Formula & Symmetry & Theory & Formation energy [eV per atom] \\
\hline
Ba$_2$In$_2$O$_5$ & P4/mmm & LDA & -2.39 \\